At the r²SCAN+rVV10 level, an isolated Cl adatom on single-layer MoS2 shows a shortest adatom–S bond length at the saddle point of the hop with the lowest activation energy of 3.00 Å, a zTS − z_top(clean) for the lowest-barrier hop of 2.48 Å, a Bader charge at the saddle point for the most favorable hop of -0.33 e and a Hirshfeld spin moment (absolute value) of the diffusing adatom at the top of the lowest hopping barrier of 0.54 Bohr magnetons. According to r²SCAN+rVV10, an isolated Mo adatom on single-layer WS2 (remark: functionals disagree on its spin) has a nearest-neighbor S distance at the lowest-energy site of 2.65 Å, a vertical adatom height in the most favourable adsorption site, referenced to the clean surface's outermost atom of 1.93 Å, a Bader charge at the lowest-energy site of 0.49 e and an adatom local spin magnetic moment, magnitude, by Hirshfeld analysis at the energetically most favourable site of 4.81 Bohr magnetons. At the r²SCAN+rVV10 level, the Mo adatom on single-layer 1T-HfS2 shows a nearest-neighbor S distance at the lowest-energy site of 2.32 Å, a vertical adatom height in the most favourable adsorption site, referenced to the clean surface's outermost atom of 0.75 Å, a Bader charge at the lowest-energy site of 0.68 e and an adatom local spin magnetic moment, magnitude, by Hirshfeld analysis at the energetically most favourable site of 0.00 Bohr magnetons. At the r²SCAN+rVV10 level, one Co adatom on 0.25 ML S/Cu(111) (remark: the added element's arrangement is assumed) shows a shortest adatom–S bond length at the saddle point of the hop with the lowest activation energy of 2.38 Å, a zTS − z_top(clean) for the lowest-barrier hop of 0.30 Å, a Bader charge at the saddle point for the most favorable hop of 0.69 e and a Hirshfeld spin moment (absolute value) of the diffusing adatom at the top of the lowest hopping barrier of 2.10 Bohr magnetons.